Compound; Symmetry; Theory; Remark; Energy of mixing from LaPbO2Cl and LaPbS2Cl in the P21/m structure [meV/atom]
LaPbSOCl; Pm; r2SCAN+rVV10; doubtful: the cell and its end members may not have kept one structure; 36.70